Calculated properties

A surface Ga atom (bonded to 5 O; 4.4 Å below the adsorbate-free surface's top heavy atom) beside reacted H2S (split into SH (on Zn) and H (on O)) on OH-terminated amorphous InGaZnO4 (6.9 OH nm⁻²) (surface coverage 0.86 nm⁻²) was studied in PBEsol ΔSCF on r2SCAN+rVV10 geometries (remark: its lab check passed, but had no case like this; one small patch, and a learned potential made the glass; the surface is metastable, as it has a lower form; its calibration, in a metal, may not carry over; other products may be lower), where its EB(Ga 2p3/2) (adsorbate-free surface E_vac = 0, calibrated to one experimental line) equals 1121.63 eV.
Within PBEsol ΔSCF on r2SCAN+rVV10 geometries, a surface Ga atom (bonded to 3 As, and to C of the adsorbate; 0.1 Å below the adsorbate-free surface's top heavy atom) beside reacted InMe3 (split into C2H6In (on As) and CH3 (on Ga)) on clean (110) surface of GaAs (surface coverage 0.74 nm⁻²) (remark: its lab check passed, but had no case like this; its calibration, in a metal, may not carry over; other products may be lower) is found to have an EB(Ga 2p3/2) (adsorbate-free surface E_vac = 0, calibrated to one experimental line) of 1121.28 eV.
A surface Ga atom (bonded to 3 N, and to N of the adsorbate; 0.1 Å below the adsorbate-free surface's top heavy atom) beside intact adsorbed aniline on clean (10-10) surface of GaN (surface coverage 1.01 nm⁻²) was studied in r2SCAN ΔSCF on r2SCAN+rVV10 geometries (remark: its lab check passed, but had no case like this; its calibration, in a metal, may not carry over), where its EB(Ga 2p3/2) (adsorbate-free surface E_vac = 0, calibrated to one experimental line) equals 1121.89 eV.